Relaxed structures from a DFT study of the reaction InCl3(g) → InCl2* + Cl* (dissociative adsorption; InCl2 goes to the Ge rest atom and Cl to the Ge adatom) at an adatom and the nearest rest atom (bare Ge and bare Ge) on clean Ge(111)-2×2 with adatoms

They can include metastable forms and reference structures, such as a clean host or a free molecule. Learned potentials proposed many of the starting structures, and made any amorphous part.

A slab (Cl3Ge99H12In), relaxed in r2SCAN+rVV10 with the first 36 atoms held:
115
Lattice="13.8573 0 0 6.9286 12.0007 0 0 0 30" pbc="T T F"
H 0 0 6
H 6.929 0 6
H 3.464 2 6
H 10.393 2 6
H 6.929 4 6
H 13.857 4 6
H 3.464 6 6
H 10.393 6 6
H 6.929 8.001 6
H 13.857 8.001 6
H 10.393 10.001 6
H 17.322 10.001 6
Ge 0 0 7.54
Ge 6.929 0 7.54
Ge 3.464 2 7.54
Ge 10.393 2 7.54
Ge 6.929 4 7.54
Ge 13.857 4 7.54
Ge 3.464 6 7.54
Ge 10.393 6 7.54
Ge 6.929 8.001 7.54
Ge 13.857 8.001 7.54
Ge 10.393 10.001 7.54
Ge 17.322 10.001 7.54
Ge 2.309 0 8.357
Ge 9.238 0 8.357
Ge 5.774 2 8.357
Ge 12.703 2 8.357
Ge 2.309 4 8.357
Ge 9.238 4 8.357
Ge 5.774 6 8.357
Ge 12.703 6 8.357
Ge 9.238 8.001 8.357
Ge 16.167 8.001 8.357
Ge 5.774 10.001 8.357
Ge 12.703 10.001 8.357
Ge 2.3 0.006 10.807
Ge 5.773 2.001 10.76
Ge 12.704 2 10.807
Ge 9.237 4.011 10.807
Ge 16.158 3.995 10.807
Ge 5.783 6.005 10.807
Ge 12.703 6.001 10.761
Ge 9.237 7.999 10.806
Ge 16.165 8.002 10.806
Ge 5.774 10 10.761
Ge 12.711 9.996 10.807
Ge 16.166 11.99 10.807
Ge 4.628 0.016 11.586
Ge 8.065 1.999 11.585
Ge 4.628 3.983 11.586
Ge 11.561 4.022 11.604
Ge 14.987 6 11.605
Ge 4.632 8.022 11.605
Ge 11.561 7.977 11.604
Ge 8.058 10 11.604
Ge 18.49 11.978 11.604
Ge 15.004 2 11.659
Ge 8.088 6.007 11.658
Ge 15.016 9.993 11.659
Ge 4.651 0.059 14.032
Ge 8.016 2.001 14.032
Ge 4.651 3.943 14.032
Ge 14.988 2.001 14.129
Ge 11.59 4.075 14.058
Ge 8.094 6.022 14.128
Ge 14.925 6.002 14.058
Ge 11.591 7.926 14.058
Ge 18.517 8.076 14.059
Ge 7.996 10.002 14.058
Ge 15.023 9.982 14.129
Ge 18.519 11.926 14.058
Ge 10.403 1.999 14.502
Ge 17.316 6.008 14.504
Ge 10.388 9.991 14.5
Ge 3.443 2 14.936
Ge 6.939 4.019 14.932
Ge 13.867 11.983 14.934
Ge 13.859 0.008 15.019
Ge 13.859 3.993 15.02
Ge 10.385 6.002 15.019
Ge 6.933 7.995 15.019
Ge 13.862 8.007 15.02
Ge 17.314 9.999 15.021
Ge 10.427 2.013 16.888
Ge 17.296 6.047 16.89
Ge 10.37 9.981 16.887
Ge 6.915 0.024 17.415
Ge 3.486 2.008 17.416
Ge 6.912 3.987 17.411
Ge 13.769 4.142 17.532
Ge 10.555 6.014 17.53
Ge 13.777 7.86 17.531
Ge 6.851 8.15 17.53
Ge 17.483 10.002 17.532
Ge 20.694 11.867 17.53
Ge 5.645 6.021 18.05
Ge 9.314 0.108 18.053
Ge 12.586 2.004 18.083
Ge 9.311 3.907 18.054
Ge 16.216 4.124 18.052
Ge 16.22 7.91 18.087
Ge 9.294 8.104 18.079
Ge 12.574 9.988 18.052
Ge 9.283 11.891 18.056
Ge 5.774 2.005 18.218
Ge 12.701 6.003 18.778
Ge 19.631 10.003 18.778
Ge 10.459 10.122 19.544
Ge 10.238 2.006 19.551
Ge 3.541 5.874 19.553
In 5.783 2.012 20.813
Cl 8.056 2.019 21.648
Cl 4.657 0.057 21.67
Cl 4.66 3.982 21.655

A slab (Cl3Ge99H12In), relaxed in r2SCAN+rVV10 with the first 36 atoms held:
115
Lattice="13.8573 0 0 6.9286 12.0007 0 0 0 30" pbc="T T F"
H 0 0 6
H 6.929 0 6
H 3.464 2 6
H 10.393 2 6
H 6.929 4 6
H 13.857 4 6
H 3.464 6 6
H 10.393 6 6
H 6.929 8.001 6
H 13.857 8.001 6
H 10.393 10.001 6
H 17.322 10.001 6
Ge 0 0 7.54
Ge 6.929 0 7.54
Ge 3.464 2 7.54
Ge 10.393 2 7.54
Ge 6.929 4 7.54
Ge 13.857 4 7.54
Ge 3.464 6 7.54
Ge 10.393 6 7.54
Ge 6.929 8.001 7.54
Ge 13.857 8.001 7.54
Ge 10.393 10.001 7.54
Ge 17.322 10.001 7.54
Ge 2.309 0 8.357
Ge 9.238 0 8.357
Ge 5.774 2 8.357
Ge 12.703 2 8.357
Ge 2.309 4 8.357
Ge 9.238 4 8.357
Ge 5.774 6 8.357
Ge 12.703 6 8.357
Ge 9.238 8.001 8.357
Ge 16.167 8.001 8.357
Ge 5.774 10.001 8.357
Ge 12.703 10.001 8.357
Ge 2.3 0.007 10.806
Ge 5.776 2 10.76
Ge 12.705 2 10.808
Ge 9.238 4.01 10.807
Ge 16.157 3.994 10.807
Ge 5.782 6.005 10.808
Ge 12.702 6 10.761
Ge 9.237 7.999 10.806
Ge 16.166 8.002 10.806
Ge 5.774 10 10.761
Ge 12.711 9.997 10.808
Ge 16.167 11.991 10.807
Ge 4.627 0.017 11.585
Ge 8.066 2 11.588
Ge 4.627 3.982 11.584
Ge 11.563 4.023 11.604
Ge 14.987 5.999 11.603
Ge 4.631 8.022 11.606
Ge 11.56 7.978 11.605
Ge 8.058 10 11.604
Ge 18.491 11.977 11.605
Ge 15.005 2 11.663
Ge 8.088 6.007 11.657
Ge 15.017 9.993 11.657
Ge 4.649 0.063 14.032
Ge 8.024 2.002 14.034
Ge 4.65 3.939 14.031
Ge 14.99 2.001 14.136
Ge 11.587 4.073 14.055
Ge 8.095 6.021 14.126
Ge 14.924 6 14.058
Ge 11.588 7.924 14.059
Ge 18.515 8.079 14.061
Ge 7.996 10.003 14.058
Ge 15.024 9.982 14.126
Ge 18.517 11.929 14.056
Ge 10.409 1.999 14.521
Ge 17.317 6.006 14.497
Ge 10.389 9.993 14.497
Ge 6.937 4.019 14.926
Ge 13.865 11.983 14.926
Ge 13.856 0.008 15.022
Ge 3.444 2 14.95
Ge 13.856 3.992 15.021
Ge 10.384 5.998 15.021
Ge 6.932 7.995 15.015
Ge 13.861 8.007 15.015
Ge 17.312 10.004 15.024
Ge 10.424 2.008 16.901
Ge 17.294 6.045 16.886
Ge 10.365 9.979 16.885
Ge 6.916 0.017 17.402
Ge 3.489 2.009 17.439
Ge 6.913 3.994 17.402
Ge 13.767 4.139 17.535
Ge 10.549 6.001 17.532
Ge 13.775 7.853 17.524
Ge 6.849 8.156 17.524
Ge 17.476 10.014 17.536
Ge 20.694 11.87 17.537
Ge 5.645 6.028 18.043
Ge 12.575 9.981 18.043
Ge 9.302 0.118 18.061
Ge 12.578 2.003 18.081
Ge 9.301 3.894 18.06
Ge 16.212 4.13 18.062
Ge 16.216 7.917 18.078
Ge 9.29 8.095 18.073
Ge 9.283 11.885 18.067
Ge 5.79 2.004 18.214
Ge 12.698 6.002 18.777
Ge 19.628 10.004 18.779
Ge 3.52 5.932 19.529
Ge 10.452 10.076 19.528
Ge 10.117 2.006 19.621
In 5.894 2 20.807
Cl 8.27 2.019 21.564
Cl 4.942 0.011 21.735
Cl 4.883 3.955 21.746
